reaction MoO2(CH3C(O)CC(CH3)O)(acac)* → MoO2(acac)* + CH3C(O)CC(CH3)O* on Mo(110), acac: acetylacetonate by rev-vdW-DF2 (remark: the barrier may be too low, as DFT didn't follow the whole path; the barrier may be far too high, as the path may not begin at the reactant's lowest pose) => dTS(Mo-O), breaking bond 3.18 angstrom, transition-state imaginary-mode wavenumber with immobile slab atoms, sign dropped 42 cm^-1, q_ads(TS), net Bader charge -4.11 e, ZPE correction to the forward barrier -0.02 eV
wurtzite GaN with B on 4.17% of the cation sites, (0001) film at 0% biaxial strain, one quasi-random Ga46B2N48 cell, lowest unconstrained path found for polarization reversal in 48 formula units by r²SCAN (remark: not checked against measurements) => activation barrier for ferroelectric switching 109.5 meV per formula unit
Ru(CH2CHCHCH2)(PhEt) adsorbed on Ru(0001) precovered with 7.5 NH per nm², 1.59 nm² cell, PhEt: ethylbenzene by optB88-vdW//rev-vdW-DF2 (remark: the same calculation in rev-vdW-DF2 missed its lab check on clean surfaces) => chemisorption or physisorption energy (negative if bound) -1.04 eV, weakening of adsorption relative to the clean surface (positive if weaker) 2.22 eV
amorphous phase of In-Ga-Zn-O with 3:1:2 cation stoichiometry, O atom (bonded to 2 In and 1 Ga at 1.90 to 2.22 Å), quenched, defect-free, sample ID 5 by r²SCAN (remark: such values missed their lab check; a learned potential made the glass; the sign means little, as η is near 1) => ¹⁷O QCC (C_Q) -3.31 MHz, electric field gradient asymmetry parameter 0.92
WS2 (tungsten disulphide), primary knock-on sulfur atom, 2H polytype, bonded to 3 W, 150-atom cell at 0 K, at r2SCAN+rVV10's lattice, kicked about 3° off the line of one of its bonds, away from that neighbour, 98° from pointing at a bonded neighbour, 133° from the c axis, on a line that passes 0.3 Å from the S atom 4.8 Å ahead, one trajectory after a recoil of 9.95 eV by PBEsol on r2SCAN geometries (remark: not checked against measurements) => maximum potential energy along the trajectory relative to the perfect crystal 8.48 eV
gaseous Si(OH)3(OEt), name: ethoxytrihydroxysilane by binary-encounter-Bethe (BEB) theory on Hartree-Fock orbitals with an ωB97M-V threshold (remark: not checked against measurements) => total ionisation cross section σ_ion for 100 eV electrons 13.9 Å², total ionisation cross section σ_ion for 200 eV electrons 11.7 Å², total ionisation cross section σ_ion for 500 eV electrons 7.21 Å², total ionisation cross section σ_ion for 1000 eV electrons 4.45 Å²
5-layer stack of MoS2 in AbA CaC BcB CaC AbA stacking, registry given bottom first, anions in caps by rev-vdW-DF2 (remark: not checked against measurements) => interlayer distance between the facing atomic planes of layers 1 and 2 from the bottom 3.019 angstrom, interlayer distance between the facing atomic planes of layers 2 and 3 from the bottom 3.018 angstrom, interlayer distance between the facing atomic planes of layers 3 and 4 from the bottom 3.018 angstrom, interlayer distance between the facing atomic planes of layers 4 and 5 from the bottom 3.019 angstrom
chlorinated monoclinic HfO2(-111), with 2.3 terminal Cl and 6.9 bridging Cl per nm², recoil ejection of Cl from the surface, Cl knocked outward at 0° to the surface normal, no atom higher, 1 Cl-Hf bond to the substrate, 1.31 nm² supercell at 0 K by r2SCAN molecular dynamics (remark: not checked against measurements; the fragment may still share charge with the slab where its flight was stopped) => estimated residual outward kinetic energy of Cl after escape, for a recoil energy of 5.187 eV 0.01 eV
CH3C adspecies on the Al termination of CuAl2(001) (theta phase) by rev-vdW-DF2 (remark: this method missed its lab check) => formation energy w.r.t. CH4(g) + H2(g) 1.51 eV
otherwise clean Si(001)-(2×1) with a Ge top layer, reaction SiCl2* → SiCl* + Cl* (decomposition of an adsorbed fragment; the group's Cl moves to a surface Ge atom that is two bonds from its site) bridging the two atoms of one dimer (Ge and Ge), 2.36 nm² surface cell by transition-state theory on RPBE//r2SCAN+rVV10 (remark: r2SCAN+rVV10 missed its lab check on barriers) => common logarithm of the reaction rate constant over the barrier (s⁻¹) at T = 400 °C 6.8, common logarithm of the reaction rate constant over the barrier (s⁻¹) at T = 600 °C 8.1, common logarithm of the reaction rate constant over the barrier (s⁻¹) at T = 800 °C 8.9, common logarithm of the reaction rate constant over the barrier (s⁻¹) at T = 1000 °C 9.5
β-Ga2O3 (C2/m), interstitial Cl, in the lowest form on its migration path by HSE (remark: a rival form or path lies close; not checked against measurements) => trace of the relaxation volume tensor for q = +1, EF at the VBM 19.8 Å^3, relaxation volume in charge state +1 with the Fermi level at the conduction band minimum 27.3 Å^3
polar orthorhombic (Pca21) ZrO2 with Ga on 6.25% of the cation sites and Nb on 6.25% of the cation sites, stress-free, one quasi-random Zr28Ga2Nb2O64 cell by r2SCAN+rVV10 => average Bader charge per Ga atom 2.02 e, average Bader charge per Zr atom 2.69 e, average Bader charge per Nb atom 2.88 e, average Bader charge per O atom -1.33 e